Calculated properties

Compound; Space group; Case; Method; Remark; Result
Mg2ZnN2; #139; +2% axial strain in the [100] direction; GGA-PBEsol; -; V/N 12.0 Å³ per atom
Ta5Pd2; #139; -; r2SCAN+rVV10; -; V/N 16.9 Å³ per atom
TiCu2Al; Fm-3m; -0.8% biaxial strain in the (001) plane; EAM (force field); -; lowest optical-branch frequency at the BZ center (negative for an imaginary mode) 150.7 cm-1
PtSiGe; #31; -; HSE; -; "density of states N(E) averaged over approximately EF ± 0.4 eV 0.264 states/eV per atom; GH 72.04 GPa; VRH Young's modulus 185.9 GPa; highest Gamma-point phonon wavenumber of the calculated cell 402.2 cm-1; energy relative to the composition-weighted average of PtGe2 and PtSi2 in their Pnnm forms -2.967 meV/atom; νH 0.290"
nickel stannate (NiSnO3); #148; -0.75% axial strain in the [11-20] direction; HSE; -; "largest local magnetic moment (spin contribution) 1.755 μB; total energy per atom referenced to zero strain 0.455 meV/atom; longitudinal stress in uniaxial tension (+) or compression (−) -1.742 GPa"
Hf2Sn2Se5S3; Cm; -; PBEsol0; -; calculated Eg 1.99 eV
Ag5Ge; #38; -; HSE12; -; V/N 17.6 Å³ per atom
LaAlOTe2; Pca21; -; GAM; doubtful: it includes the strain energy of another functional's geometry; E_form -1.16 eV/atom